First-principles data

| compound | space group | case | theory | remark | result |
|---|---|---|---|---|---|
| low-density amorphous InGaZnO₄ (4.75 g/cm³) | - | In atom (with a share of the trapped electrons; neighbours O at 2.09, 2.18, 2.26 and 2.38 Å; nearest metal In at 2.84 Å; 1.64 Å from the defect) at an O vacancy holding one H (charge -1; as H on metal; the missing O was bonded to 3 In; nearest metals In at 1.6 Å, In at 1.9 Å, In at 2.1 Å, Zn at 3.0 Å and Zn at 3.3 Å) | DFT-r2SCAN | such values missed their lab check, which had only other elements; a learned potential made the glass; it may ionize in a larger cell; metals trap two of the electrons, and in HSE06 such forms are almost never as stable as charge +1; the sign means little, as η is near 1 | nuclear quadrupole interaction constant C_Q(¹¹⁵In) 254 MHz; electric-field-gradient (EFG) asymmetry η 0.88 |
| amorphous organosilicate dielectric (SiCOH) averaging 0.67 methyl groups per silicon atom (simulated as Si₂₇C₁₈O₄₅H₅₄) | - | reaction Si-CH3 + HCl → Si-Cl + CH4 of one molecule with one Si-CH3 bond, one bond chosen as representative, 1.85 Å long, coordination 3 O + 1 C at the attacked Si and 3 H + 1 Si at the leaving C, angles to the bond at that C 108°, 112°, 113° | r2SCAN+rVV10 | this method missed its lab check on reaction energies; the glass is a bond-switching model | ΔG_r (byproduct removed to the gas phase, T = 25 °C, p_i = 1 bar for every gas) -0.97 eV; ΔG_r (byproduct removed to the gas phase, T = 400 °C, p_i = 1 bar for every gas) -0.91 eV; ΔG_r (byproduct removed to the gas phase, T = 900 °C, p_i = 1 bar for every gas) -0.79 eV |
| Ru(acac)(CO) adsorbed on Al-terminated RuAl(100) | - | acac: acetylacetonate | RPBE//rev-vdW-DF2 | the same calculation in rev-vdW-DF2 missed its lab check | formation energy (reference phases: Ru(s), CH₄(g), H₂O(g), H₂(g)) 6.62 eV |
| diamond cubic Si | Fd-3m | Mo on Si's site, net spin 2 μB at charge 0 and 1 μB at charge -1 | DFT-r2SCAN | one charge would lose its carrier to a band; such values missed their lab check | reorganisation energy λ for q = 0, starting at the q = -1 equilibrium geometry 0.05 eV; Huang-Rhys parameter for charge state 0, from the relaxed geometry of charge state -1 1.5; 1D effective phonon energy ħΩ, charge 0, 0/-1 CCD 34 meV; reorganisation energy λ for q = -1, starting at the q = 0 equilibrium geometry 0.05 eV; Huang-Rhys parameter for charge state -1, from the relaxed geometry of charge state 0 1.4; 1D effective phonon energy ħΩ, charge -1, 0/-1 CCD 34 meV |